## rutile stannic oxide (space group P42/mnm, no. 136), substitutional chromium impurity at the tin site, charge -1, spin 3/2, about D2h symmetry, nucleus: Sn with 6 O at 2.03 to 2.09 Å, 3.68 Å from the atom with the most spin, mean of 4 alike
HSE06 hybrid DFT results
remark: the isotropic part lacks core polarization
isotropic component of the tin-119 hyperfine tensor: -23.7 MHz
axial component b of the tin-119 hyperfine tensor (A∥ = A_iso + 2b): -0.93 MHz